Calculated properties

compound & space group & case & functional & remark & result \\
\hline
HfBa$_{2}$Se$_{4}$ & I4/mmm & - & DFT-PBEsol & - & hole eff. mass (directional harmonic avg.) 0.700 m0 \\
lanthanum tantalate & Pbca & +2.4% biaxial strain in the (001) plane & r²SCAN+SOC & - & hole eff. mass (directional harmonic avg.) 0.937 m0; E$_{strained}$ − E$_{unstrained}$ 14.25 meV per atom; avg. in-plane stress (+ = tension) 6.532 GPa \\
tetragonal CHN & - & at 1 GPa & MS-PBEl & doubtful & hole eff. mass (directional harmonic avg.) 2.647 m0 \\
Mg2Zn2SiGeO8 & Cm & - & DFT-PBEsol & doubtful & hole eff. mass (directional harmonic avg.) 3.268 m0 \\